Calculated properties

strained cells' stresses (r2SCAN+rVV10) predicts that GeSeS (I2_12_12_1, no. 24) (temperature: 300, carriers: holes, doping: 19) has a longitudinal elastic modulus (AMSET input) of 46 GPa.